Computed values

When a Hf atom (in a molecule with no bond to the surface; bonded to O and 11 C) of intact adsorbed Hf(MeCp)2Me(OMe) on amorphous SiO2 with 4.1 OH per nm² (coverage 0.69 per nm²) is calculated with r2SCAN on r2SCAN+rVV10 geometries (remark: one small patch, and a learned potential made the glass; the surface is metastable, as it has a lower form), the Bader charge of Hf (ground state) is 2.20 e, the Bader charge of Hf (with the core hole, counting its charge) is 2.11 e and the adsorbate's gain of Bader electrons with the core hole (which overstates the charge transfer) is 0.06. When a Hf atom (in Br3Hf; bonded to 3 Br, and to 2 N of the surface) of reacted HfBr4 (split into Br3Hf (on N) and Br (on Si)) on amorphous Si₃N₄ surface with 4.3 NH₂ and 4.3 NH groups per nm² (surface coverage 0.86 nm⁻²) is calculated with r2SCAN on r2SCAN+rVV10 geometries (remark: one small patch, and a learned potential made the glass; the surface is metastable, as it has a lower form; other products may be lower; less sure, as electrons probably drifted into a level that the hole pulls down), the Bader charge of Hf (with the core hole, counting its charge) is 2.21 e and the adsorbate's gain of Bader electrons with the core hole (which overstates the charge transfer) is 0.42. When F on O's site next to a vacancy of Zr in HfZrO4 (Pc) (polar orthorhombic phase, Hf and Zr in alternate (001) planes, charge -3, on the O site with 2 Zr at 2.04 to 2.16 Å and 1 Hf at 2.13 Å, atom: Hf with 6 O at 2.02 to 2.26 Å and 1 F at 2.11 Å, 2.1 Å from the defect) is calculated with r²SCAN, the Bader charge of Hf (ground state) is 2.66 e and the change in the Bader charge of Hf (from the perfect crystal) is 0.00 e. We ran r2SCAN on r2SCAN+rVV10 geometries on a surface Hf atom (bonded to 6 O, and to F of the adsorbate; 1.9 Å below the adsorbate-free surface's top heavy atom) beside intact adsorbed CHF3 on surface-hydroxylated m-HfO₂(1̄11) (2.3 OH_t and 2.3 OH_br per nm²) (surface coverage 0.76 nm⁻²) and found that its Bader charge of Hf (ground state) is 2.65 e and its Bader charge of Hf (with the core hole, counting its charge) is 2.79 e. We ran r2SCAN on r2SCAN+rVV10 geometries on a Hf atom (in C9H17HfN2; bonded to 2 N and 5 C, and to 2 Si of the surface) of the adsorbed product of the step HfCp(NMe2)3 → Hf(C5H5)(NMe2)2* + NMe2* on p(2×2) asymmetric-dimer reconstruction of clean Si(100) (surface coverage 0.85 nm⁻²) (remark: the product may have lower forms; less sure, as electrons probably drifted into a level that the hole pulls down) and found that its Bader charge of Hf (with the core hole, counting its charge) is 1.76 e and its adsorbate's gain of Bader electrons with the core hole (which overstates the charge transfer) is 0.68. We ran r2SCAN+rVV10 on single Hf atom on freestanding 1H-MoS₂ monolayer with an S divacancy formed by removing the top and bottom S atoms of one column (where the adatom comes to rest) and found that its Bader charge of Hf is 1.33 e, its Hirshfeld moment of Hf is 0.00 μB, its net spin moment is 0 μB and its shortest Hf-Mo distance is 2.64 Å. We ran r²SCAN on a Hf atom (bonded to 5 O at 1.94 to 2.27 Å and 1 F at 2.20 Å; bonded to the added F; 3.0 Å into the monoclinic HfO2(010) from the electrode's outer plane) at F on O's site (2.0 Å into the monoclinic HfO2(010) from the electrode's outer plane) in a stack of m-phase HfO₂(010) film between TiN(001) contacts with 3.7 added oxygen atoms per square nanometer (remark: one small model of the interface) and found that its Bader charge of Hf (ground state) is 2.72 e and its gain of electrons on the atom with a core hole (in the bands within about 1 eV of the Fermi level) is 0.43. We ran r2SCAN+rVV10 on Hf adatom on freestanding h-BN monolayer with one B vacancy and 3 O substituents on its rim (where the adatom comes to rest) and found that its Bader charge of Hf is 1.38 e, its Hirshfeld moment of Hf is 1.28 μB, its net spin moment is 2 μB, its shortest Hf-O distance is 1.91 Å and its shortest Hf-B distance is 2.27 Å. When a Hf atom (bonded to 4 F) of gaseous hafnium tetrafluoride (HfF4) (one molecule in free space) is calculated with r2SCAN on r2SCAN+rVV10 geometries, the Bader charge of Hf (ground state) is 2.69 e and the Bader charge of Hf (with the core hole, counting its charge) is 2.98 e. When Cu-site Hf at the (111) ESF in Cu (#225) is calculated with r²SCAN, the Bader charge of Hf (on the site nearest the fault plane) is 1.55 e, the distance from Hf to its nearest atom (on the site nearest the fault plane) is 2.608 Å, the Bader charge of Hf (far from the fault) is 1.55 e, the distance from Hf to its nearest atom (far from the fault) is 2.607 Å and the relaxation volume (far from the fault) is 10.8 Å³. When a N–N defect pair (N_O–N_O) in hafnon (HfSiO₄) (in the q = 0 charge state) is calculated with r²SCAN, the Bader charge of Hf (one atom 5.7 Å from the defect's centre) is 2.74 e. When a Hf atom (bonded to 6 O at 2.01 to 2.49 Å and 1 Al at 3.08 Å; 2.8 Å into the monoclinic HfO2(001) from the electrode's outer plane) in a stack of monoclinic HfO₂(001) film with Ti₃AlC(001) top and bottom electrodes is calculated with r²SCAN (remark: one small model of the interface; the stack's own moments are left out), the Bader charge of Hf (ground state) is 2.49 e and the gain of electrons on the atom with a core hole (in the bands within about 1 eV of the Fermi level) is 0.63. When hafnium replacing silicon at the intrinsic stacking fault on the (111) plane in SiC (#216) (in the q = 0 charge state) is calculated with r2SCAN (VASP), the Bader charge of Hf (on the site nearest the fault plane) is 2.0 e, the shortest Hf-C distance (on the site nearest the fault plane) is 2.095 Å, the displacement of Hf off its site (on the site nearest the fault plane) is 0.07 Å, the Bader charge of Hf (far from the fault) is 2.0 e, the shortest Hf-C distance (far from the fault) is 2.089 Å and the displacement of Hf off its site (far from the fault) is 0.01 Å. We ran r2SCAN on r2SCAN+rVV10 geometries on a Hf atom (in C9H24HfN3; bonded to 3 N, and to 3 O of the surface) of the adsorbed product of the step O-H* + Hf(NEtMe)4 → O-Hf(NEtMe)3* + HNEtMe on hydroxylated α-Al₂O₃ (0001) facet with bridge-bonded OH at a surface concentration of 15.3/nm² (surface coverage 0.73 nm⁻²) (remark: the product may have lower forms) and found that its Bader charge of Hf (ground state) is 2.50 e, its Bader charge of Hf (with the core hole, counting its charge) is 2.52 e and its adsorbate's gain of Bader electrons with the core hole (which overstates the charge transfer) is 0.26. We ran r2SCAN on r2SCAN+rVV10 geometries on a Hf atom (bonded to 4 N, and to O and Ir of the surface) of intact adsorbed Hf(NMe2)4 on Ir(111)-(2×2) with 0.25 ML of O in fcc sites (surface coverage 0.98 nm⁻²) and found that its Bader charge of Hf (ground state) is 2.36 e, its Bader charge of Hf (with the core hole, counting its charge) is 2.28 e and its adsorbate's gain of Bader electrons with the core hole (which overstates the charge transfer) is 0.79. When a Hf atom (in Cl3Hf; bonded to 3 Cl, and to 2 O of the surface) of the adsorbed product of the step O-H* + HfCl4 → O-HfCl3* + HCl on hydroxylated bixbyite Y2O3(111), with 3.1 bridging OH per nm² (coverage 0.52 per nm²) is calculated with r2SCAN on r2SCAN+rVV10 geometries (remark: the product may have lower forms), the Bader charge of Hf (ground state) is 2.40 e, the Bader charge of Hf (with the core hole, counting its charge) is 2.46 e and the adsorbate's gain of Bader electrons with the core hole (which overstates the charge transfer) is 0.53.